| Compound | Symmetry | Case | Functional | Remark | Result |
|---|---|---|---|---|---|
| hexagonal Ta2AlC | P6_3/mmc, No. 194 | interstitial copper atom | RPBE on r2SCAN geometries | not checked against measurements | solution energy of Cu relative to bulk Cu 0.81 eV |
| K atom dissolved interstitially in amorphous WO3 | - | q = +1, EF = Eg/2 above the VBM, average of the lowest-energy sites of all cells | DFT (r2SCAN) | not checked against measurements; a learned potential made the glass | solution energy relative to bulk K -5.11 eV; E_sol (ref. free K atom) -5.95 eV |
| Ru atom dissolved interstitially in amorphous MgSiO3 | - | q = +4, EF = Eg/2 above the VBM, average of the lowest-energy sites of all cells | DD-PBE0 on r2SCAN geometries | not checked against measurements; a learned potential made the glass | E_sol (ref. free Ru atom) 0.57 eV |
| RuAl | Pm-3m | W on Al's site | RPBE on r2SCAN geometries | not checked against measurements | heat of solution of tungsten (references: bulk W and bulk Al) 0.31 eV |
| Mo atom dissolved interstitially in amorphous Hf41Si11N48 | - | starting positions at the largest voids, after relaxation, mean over sites | DFT (r2SCAN) | not checked against measurements; a learned potential made the glass | solution energy relative to bulk Mo 1.34 eV |
| amorphous SiOC (9 at.% C, no H, modeled as Si42C10O64) | - | one Cl2 molecule, guest in the most stable position of one cell, its centre 3.26 Å from the nearest atom of the empty glass, nearest guest–host pair Cl–O at 3.04 Å | r2SCAN+rVV10 | not checked against measurements; the glass is a bond-switching model; for the intact gas, which may also react with the glass | ΔE_sol (free gas → dissolved state, negative if exothermic) -0.66 eV; ΔZPE of dissolution 0.02 eV |
| extra bismuth atom in fluorosilicate glass (SiOF) with F content of 7% | - | q = +2, EF = Eg/2 above the VBM, average of the lowest-energy sites of all cells | DD-PBE0 on r2SCAN geometries | not checked against measurements; the glass is a bond-switching model | E_sol (ref. free Bi atom) 1.28 eV |
| TiO2 glass | - | one H2 molecule, guest in the most stable position of one cell, its centre 2.33 Å from the nearest atom of the empty glass, nearest guest–host pair H–O at 2.35 Å | r2SCAN on r2SCAN+rVV10 geometries | not checked against measurements; a learned potential made the glass | ΔE_sol (free gas → dissolved state, negative if exothermic) 0.32 eV |
| tetragonal CuAl2 | I4/mcm, No. 140 | zirconium dopant on an aluminum site, rich conditions defined by equilibrium with the elemental solids or by vacancy formation energies falling to zero, other intermetallic or compound phases disregarded | DFT (r2SCAN) | not checked against measurements | defect formation energy of dissolved Zr, Cu-rich chemical potentials, bulk Zr reference -0.96 eV; defect formation energy of dissolved Zr, Al-rich chemical potentials, bulk Zr reference -0.72 eV |
| amorphous porous organosilicate (SiCOH) with a 2:3 molar ratio of methyl groups to silicon (Si27C18O45H54 structural model) | - | one HF molecule, guest in the most stable position of one cell, its centre 2.67 Å from the nearest atom of the empty glass, nearest guest–host pair H–O at 1.63 Å | r2SCAN on r2SCAN+rVV10 geometries | not checked against measurements; the glass is a bond-switching model | ΔE_sol (free gas → dissolved state, negative if exothermic) -0.47 eV |
| amorphous SiO2 of ordinary density, built by bond switching | - | one Ar atom, at one cell's lowest site, centred 2.89 Å from the nearest atom of the undisturbed glass, closest contact Ar to O 2.98 Å | r2SCAN+rVV10 | not checked against measurements; the glass is a bond-switching model | ΔE_sol (free gas → dissolved state, negative if exothermic) -0.18 eV; ΔZPE of dissolution 0.01 eV |
| extra Al atom in densified amorphous SiO2 | - | for q = 0, averaged over cells with only the lowest-energy site of each counted | HSE06 on r2SCAN geometries | not checked against measurements; the glass is a bond-switching model | E_sol (ref. free Al atom) -1.46 eV |
| one La atom inserted into an a-C:H network containing 36% hydrogen | - | q = +1, EF = Eg/2 above the VBM, average of the lowest-energy sites of all cells | DFT (r2SCAN) | not checked against measurements; the glass is a bond-switching model; the glass settled further in some cells | solution energy relative to bulk La 0.54 eV; E_sol (ref. free La atom) -3.39 eV |
| cubic Rh | Fm-3m, No. 225 | interstitial carbon atom, minimum-energy position, CN = 6 (C–Rh), via dissociation of CH4 into dissolved C and free H2 | PBEsol on rescaled r2SCAN geometries | the same calculation in r2SCAN missed its lab check on heats of solution | E_sol (no ZPE) 2.25 eV; ZPE-corrected solution energy (ZPE from r2SCAN) 1.71 eV |
| cubic CoSi2 | Fm-3m, No. 225 | platinum dopant on a silicon site, rich conditions defined by equilibrium with the elemental solids or by vacancy formation energies falling to zero, other intermetallic or compound phases disregarded | optB86b-vdW on r2SCAN geometries | not checked against measurements | defect formation energy of dissolved Pt, Co-rich chemical potentials, bulk Pt reference 0.27 eV; defect formation energy of dissolved Pt, Si-rich chemical potentials, bulk Pt reference 0.94 eV |
| Ru atom dissolved interstitially in amorphous Si3N4 | - | q = -1, EF = Eg/2 above the VBM, average of the lowest-energy sites of all cells | HSE06 on r2SCAN geometries | not checked against measurements; a learned potential made the glass; the guest binds to a flaw of the glass in some cells | E_sol (ref. free Ru atom) -3.17 eV |